According to DFT (r2SCAN), a (001)-oriented orthorhombic W₆GaSi surface (Pmma) (remark: on (001), O next to Si, H to Ga) has an activation barrier Ea for dissociative adsorption of H₂O(g) calculated with the r2SCAN functional of 0.06 eV, an energy barrier for H₂O dissociation from the molecularly adsorbed state (r²SCAN) of 0.44 eV, an energy of the H₂O dissociation transition state with the r2SCAN functional of 0.06 eV and an E_ads(dissociated H₂O, adjacent fragments, r2SCAN) of -1.67 eV.
At the DFT (r2SCAN) level, orthorhombic Ni₈Cu (Immm) shows a maximum magnetic moment on an individual atom of 0.79 μB, a magnetisation μ0M of 0.69 T, a Fermi-level spin polarization magnitude of 74 % and an energy by which FM order is favored over the best competing order of 56 meV per magnetic atom.
According to DFT (r2SCAN), Hf3N2 (R3m) has a formation energy per atom of -1.50 eV per atom.
According to DFT (r2SCAN), trigonal Mg₂Sc₂Zr₆C₃N₇ (P3̄m1) has a calculated density of 5.44 g/cm^3, an E_compound − E_competing phases of 52 meV/atom, a crystal binding energy relative to isolated atoms of 6.65 eV per atom and a density of states at the Fermi level of 0.07 per eV per atom.
At the DFT (LDA) level, Hf3Ir4Si4 (Immm) shows a magnetic moment of 0.00 μB per atom.
At the r²SCAN+U level, monoclinic Gd₇Cu₁₆WO₃₂ (C2) shows a shear modulus G of 68 GPa and an E-modulus of 181 GPa.
At the DFT (r2SCAN) level, a (110)-oriented cubic Ti₂FeCo surface (Fm3̄m) shows a γ_surf of 2.41 J m-2.
According to HSEsol, triclinic Cu₁₂Hg₅InSn₅BTe₂₄ (P1) has a calculated density of 6.71 g/cm^3.
According to DFT (r2SCAN), TiSnO4 (Cmmm) has a magnetic moment of 0.00 μB per atom.
At the DFT (r2SCAN) level, hexagonal K₂HfSi₃O₉ (P6₃/m) shows a shear modulus G of 43 GPa and an E-modulus of 108 GPa.
At the DFT (r2SCAN) level, rhombohedral CsAl₂Ti₂F₁₅ (R3̄c) shows a calculated density of 3.28 g/cm^3, an E_compound − E_competing phases of 20 meV/atom and a crystal binding energy relative to isolated atoms of 5.23 eV per atom.
At the DFT (r2SCAN) level, a (111)-oriented cubic FeCo surface (Fd3̄m) shows an E_vac − EF of 4.05 eV.